Computed values

cubic AuCd (P213, no. 198); DFT (r2SCAN); volumetric mass density 13.30 g cm⁻³; energy relative to competing phases 33 meV atom⁻¹; cohesive energy 2.43 eV per atom; N(E_F) 0.28 per eV per atom [expt.: AuCd (trigonal, P31m): density 14.02 g/cm³ (298 K, X-ray density, X-ray diffraction)]
orthorhombic yttrium borate (YBO3) (Cmcm, no. 63); DFT (r2SCAN); volumetric mass density 4.01 g cm⁻³; energy relative to competing phases 64 meV atom⁻¹; cohesive energy 7.08 eV per atom
EuNi4Cu (P6/mmm); DFT (r2SCAN); volumetric mass density 8.96 g cm⁻³; energy relative to competing phases 0 meV atom⁻¹; cohesive energy 4.24 eV per atom; N(E_F) 1.06 per eV per atom
hexagonal CaCuSb (P63/mmc, no. 194); DFT (PBE); volumetric mass density 5.26 g cm⁻³; energy relative to competing phases -64 meV atom⁻¹; cohesive energy 3.39 eV per atom; N(E_F) 0.06 per eV per atom
tetragonal perovskite potassium manganese fluoride (I4/mcm, no. 140); r²SCAN+rVV10; volumetric mass density 3.50 g cm⁻³; energy relative to competing phases -25 meV atom⁻¹; cohesive energy 4.44 eV per atom [expt.: KMnF3 (perovskite, Pm-3m): density 3.38 g/cm³ (X-ray density)]
hexagonal YBeC (P-6m2, no. 187); DFT (r2SCAN); volumetric mass density 4.92 g cm⁻³; cohesive energy 5.51 eV per atom; N(E_F) 0.37 per eV per atom
FeBeSi (Fdd2); DFT (r2SCAN); volumetric mass density 5.38 g cm⁻³; energy relative to competing phases -12 meV atom⁻¹; cohesive energy 4.65 eV per atom [expt.: FeBeSi (Γ): density 5.13 g/cm³]
orthorhombic CuHgSeBr (Pmma, no. 51); r²SCAN+rVV10; volumetric mass density 6.92 g cm⁻³; energy relative to competing phases 23 meV atom⁻¹; cohesive energy 2.60 eV per atom [expt.: CuHgSeBr (orthorhombic): density 6.9 g/cm³ (X-ray density from lattice parameters, X-ray diffraction)]
orthorhombic La5C2I9 (Iba2, no. 45); r²SCAN+rVV10; volumetric mass density 5.32 g cm⁻³; energy relative to competing phases 22 meV atom⁻¹; cohesive energy 4.62 eV per atom
hexagonal ordered Rb0.5K0.5VH3 (P-6m2, no. 187); r²SCAN+rVV10; volumetric mass density 2.58 g cm⁻³; cohesive energy 2.90 eV per atom
monoclinic Os2ReS4Cl3 (Cm, no. 8); DFT (PBE); volumetric mass density 4.11 g cm⁻³; energy relative to competing phases 6 meV atom⁻¹; cohesive energy 4.66 eV per atom
orthorhombic Na2ZnS2 (Ibam, no. 72); DFT (r2SCAN); volumetric mass density 2.79 g cm⁻³; energy relative to competing phases 10 meV atom⁻¹; cohesive energy 3.08 eV per atom
hexagonal sodium bismuthide (P63/mmc, no. 194); DFT (r2SCAN); volumetric mass density 3.75 g cm⁻³; cohesive energy 1.89 eV per atom [expt.: density 3.7 g/cm³ (hexagonal, calculated density)]
RuCl2F2 (P21/c); r²SCAN+rVV10; volumetric mass density 3.98 g cm⁻³; energy relative to competing phases 55 meV atom⁻¹; cohesive energy 3.58 eV per atom
cubic Fe4Co3As (Im-3m, no. 229); DFT (r2SCAN); volumetric mass density 8.39 g cm⁻³; energy relative to competing phases 194 meV atom⁻¹; cohesive energy 4.48 eV per atom; N(E_F) 0.72 per eV per atom
HfTaVO6 (P312); DFT (PBE); volumetric mass density 8.03 g cm⁻³; energy relative to competing phases 55 meV atom⁻¹; cohesive energy 7.13 eV per atom
Th3Se4 (I-43d); DFT (r2SCAN); volumetric mass density 9.63 g cm⁻³; cohesive energy 5.78 eV per atom; N(E_F) 0.734 per eV per atom
CrOsBr8 (P2); r²SCAN+rVV10; volumetric mass density 5.31 g cm⁻³; energy relative to competing phases 46 meV atom⁻¹; cohesive energy 2.93 eV per atom
orthorhombic RbNiO2 (Ima2, no. 46); r²SCAN+U; volumetric mass density 4.51 g cm⁻³; energy relative to competing phases 58 meV atom⁻¹
CaPd3Ge2 (Imma); DFT (r2SCAN); volumetric mass density 7.81 g cm⁻³; cohesive energy 4.38 eV per atom; N(E_F) 0.35 per eV per atom
PtO2 (P-3m1); DFT (PBE); volumetric mass density 8.53 g cm⁻³; energy relative to competing phases -125 meV atom⁻¹; cohesive energy 4.41 eV per atom [expt.: PtO2 (phase not stated): density 10200 kg/m³ (298 K)]
rhombohedral MgMn2Cr2Se6 (R-3, no. 148); DFT (r2SCAN); volumetric mass density 5.30 g cm⁻³; energy relative to competing phases 61 meV atom⁻¹; cohesive energy 3.71 eV per atom
hexagonal TbMg5 (P6/mmm, no. 191), no spin; DFT (PBE); volumetric mass density 3.13 g cm⁻³; N(E_F) 0.61 per eV per atom
NiMn2P3O9F3 (P63mc); r²SCAN+rVV10; volumetric mass density 3.68 g cm⁻³; energy relative to competing phases 20 meV atom⁻¹; cohesive energy 5.19 eV per atom